Calculated properties

Crystal & Symmetry & System & Method & Remark & Result \\
\hline
single B atom inserted into amorphous Ta$_4$N$_5$ & - & no ZPVE, mean of per-cell values & r²SCAN & not checked against measurements; the chain of hops may not join up in DFT; for H in metallic glasses such barriers are mostly above the measured ones; a learned potential made the glass & activation energy of permeation (per atom, from α-rhombohedral B) 2.52 eV \\
Al$_3$Ni$_2$ & P$\bar{3}$m1 & randomly placed interstitial O atoms, 12.0 per 100 lattice sites, begun near sites of Ni, with those atoms pushed between the sites instead & PBEsol & not fully relaxed & shortest distance from O to the nearest O 2.39 Å; shortest distance from O to the nearest Ni 1.97 Å; shortest distance from O to the nearest Al 1.70 Å; shortest distance from Ni to the nearest Ni 2.48 Å; shortest distance from Ni to the nearest Al 2.28 Å; shortest distance from Al to the nearest Al 2.58 Å \\
bare C54-TiSi2(001) & - & surface Ti atom (bonded to 7 Si, and to N of the adsorbate; 0.2 Å above the adsorbate-free surface's top heavy atom) beside intact adsorbed ZrCp(NMe2)3, coverage 0.64 per nm² & RPBE ΔSCF on r²SCAN+rVV10 geometries & its lab check passed, but had no case like this; the thin slab distorts; the surface is metastable, as it has a lower form; at best metastable, as a reacted form is lower & core-level Ti 2p3/2 binding-energy shift (relative to the substrate's own line) 0.72 eV \\
α-cristobalite SiO$_2$(101) surface with 4.9 Cl atoms per nm² & - & recoil ejection of SiCl from the surface, outward momentum normal to the surface imparted to the entire SiCl moiety, attached via 3 Si–O bonds with its Si lying 1.88 Å beneath the topmost atom, 1.63 nm² simulation cell, 0 K & r²SCAN molecular dynamics & not checked against measurements & outward kinetic energy left to the SiCl once it has escaped (estimated after a recoil of 43.57 eV) 22.32 eV; outward kinetic energy left to the SiCl once it has escaped (estimated after a recoil of 54.25 eV) 34.44 eV \\
amorphous SrTiO3 & - & reaction Sr-O + NH3 → Sr-NH2 + H-O of one molecule with one Sr-O bond, at one 2.61 Å bond picked for a low product, with the attacked Sr bonded to 8 O, and the leaving O to 1 Ti and 3 Sr at angles of 87°, 104° and 159° to the bond & rev-vdW-DF2 on r²SCAN+rVV10 geometries & the same calculation in r2SCAN+rVV10 missed its lab check on reaction energies; a learned potential made the glass; other bonds change too; the search is unsure in glasses with a metal; the attacked bond doesn't fully break & reaction energy (from the free gas and the empty glass, negative if favourable) 0.34 eV \\
HfB$_2$ & P6/mmm & substitutional silicon on the boron site & r²SCAN & - & Bader charge of Si 0.77 e; magnetic moment of Si 0 μB; relaxation volume 8.7 Å³; shortest Si-B distance 1.95 Å \\
the gas-phase protolysis PtCl2(CO)2 + H2O2 → Pt(OOH)Cl(CO)2 + HCl & - & - & transition-state theory with Eckart tunneling on CCSD(T)//ωB97X-D3(BJ) & the same calculation in ωB97M-V missed its lab check on rates; its basis overbinds saddles with such heavy atoms, so the barrier is probably too low & log10 of the rate constant in cm³ molecule⁻¹ s⁻¹ (100 °C, high-pressure limit) -24.5; log10 of the rate constant in cm³ molecule⁻¹ s⁻¹ (200 °C, high-pressure limit) -22.5; log10 of the rate constant in cm³ molecule⁻¹ s⁻¹ (300 °C, high-pressure limit) -21.1; log10 of the rate constant in cm³ molecule⁻¹ s⁻¹ (400 °C, high-pressure limit) -20.1 \\
Hf(N(CH3)2)3 adsorbed on Si-terminated HfSi(210) (axes b < c < a) & - & - & rev-vdW-DF2 & - & net Bader charge on the adsorbate 0.09 e; work function change on adsorption (one adsorbate per 2.14 nm²) -0.81 eV; highest harmonic wavenumber of the adsorbate 3022 cm-1 \\
β-Si$_3$N$_4$(0001) slab capped with 6.0 NH$_2$/nm² and 6.0 NH/nm² & - & etch step (*N)SiF3 + FNO(g) → *N(NO) + SiF4(g) (FNO breaking the last Si-N back bond; once the site has reacted with 2 HF), simulation box with 1.50 nm² in-plane area & RPBE//r²SCAN+rVV10 & r2SCAN+rVV10 missed its lab check on barriers; a lower path may exist & activation barrier (from the adsorbed state) 0.94 eV; transition-state energy (relative to the separated reactants) 0.85 eV; reverse barrier (from the adsorbed products) 1.93 eV \\
zircon-type HfSiO$_4$ & - & substitutional scandium on the hafnium site, charge 0, spin 1/2, about C1 symmetry, nucleus: Hf with 8 O at 2.07 to 2.30 Å, 2.16 Å from the atom with the most spin & DD-PBE0 on HSE06 geometries & a lower, rearranged state exists; the isotropic part lacks core polarization & isotropic ¹⁷⁷Hf hyperfine coupling a -17.7 MHz; axial ¹⁷⁷Hf hyperfine coupling b (A∥ = a + 2b) -0.66 MHz \\
amorphous In-Ga-Zn-O (In:Ga:Zn = 3:2:1) & - & Ga atom (with a share of the trapped electrons; neighbours O at 1.90, 1.94, 1.96 and 2.14 Å; nearest metal In at 2.60 Å; 2.17 Å from the defect) at an O vacancy with one H 2.3 Å away (charge -1; as H on metal; the missing O was bonded to 2 In and 2 Ga; the metals nearest to the vacant site are In at 1.8 Å, Ga at 2.2 Å, In at 2.4 Å, Ga at 2.4 Å and In at 2.8 Å) & r²SCAN & not checked against measurements; a learned potential made the glass; metals trap two of the electrons, and in HSE06 such forms are almost never as stable as charge +1; without the cell's charged background, about 0.2 eV higher per unit of positive charge; with the core hole its sign may differ & initial-state Ga 1s binding-energy shift (relative to its element's mean in the defect-free film) 0.51 eV; initial-state Ga 1s binding-energy shift (relative to the same atom without the defect) 0.06 eV \\
cluster of 6 tantalum atoms on the otherwise adsorbate-free (110) face of rutile TiO$_2$ & - & - & r²SCAN+rVV10 & depends on the slab's thickness; this method missed its lab check; reactions weren't searched for, so a lower one may exist & energy of a form that breaks surface bonds, relative to the lowest intact form -0.51 eV \\
amorphous InGaZnO4 with 6.9 OH per nm² & - & O atom (in C4H11O3Si; bonded to C and Si; accepting an H bond from O) of the adsorbed product of the step O-Si(OEt)3* + H2O → O-Si(OH)(OEt)2* + EtOH (earlier: Si(OEt)4 binds at O-H and loses OEt as EtOH), coverage 0.86 per nm² & r²SCAN on r²SCAN+rVV10 geometries & one small patch, and a learned potential made the glass; the surface is metastable, as it has a lower form; the product may have lower forms & Bader charge of O (ground state) -1.39 e; Bader charge of O (with the core hole, counting its charge) -0.79 e; adsorbate's gain of Bader electrons with the core hole (which overstates the charge transfer) 0.12 \\
Nb4N3 & I4/mmm & In migration by the vacancy mechanism, on Nb's site, paired with a vacancy of Nb & RPBE on r²SCAN geometries & not checked against measurements; activation energies built on it missed their lab check & migration barrier (within the (001) plane) 3.76 eV; upper bound on the migration barrier (in all three dimensions) 4.15 eV; top of the highest hop in which the guest moves (above the lowest guest-vacancy pair) 2.52 eV \\
amorphous In-Ga-Zn-O (In:Ga:Zn = 5:1:6) & - & Zn atom (bonded to 4 O; 3.11 Å from the defect) at interstitial H (charge -1; as H on metal; nearest metals Zn at 1.6 Å, In at 2.6 Å, Zn at 2.7 Å, Ga at 3.1 Å and Zn at 3.1 Å) & LAK on r²SCAN geometries & such values missed their lab check; a learned potential made the glass; usually not the lowest form at this charge; includes a lasting rearrangement of the glass & quadrupole coupling C_Q of ⁶⁷Zn 18.8 MHz \\
bare Co(0001) & - & Al atom (bonded to 4 Co of the surface) of the adsorbed product of the step AlMe* → Al* + Me* (earlier: AlMe3 monomer dissociates at its bond to Me, then the fragment gives Me to the face), coverage 1.19 per nm² & PBEsol ΔSCF on r²SCAN+rVV10 geometries & its lab check passed, but had no case like this; its calibration, in a metal, may not carry over; the product may have lower forms & core-level Al 2p3/2 binding energy (from the Fermi level, calibrated to one measured line) 72.36 eV \\